{"formula": "K2InH5", "sg": "P4/mmm", "xc": "DFT-LDA", "volume per atom [Å^3/atom]": 15.9}